Calculated properties

When intermetallic Y3PdCd2 (P4/mmm) is calculated with hybrid DFT (HSE06) (remark: without LO-TO splitting), the maximum zone-center phonon frequency (no LO-TO splitting) is 169 cm^-1.